DFT results

| compound | symmetry | theory | calculated band gap E_g [eV] |
|---|---|---|---|
| rhombohedral ordered AlP0.25As0.75 | R3m, no. 160 | evGW0@r2SCAN | 2.05 |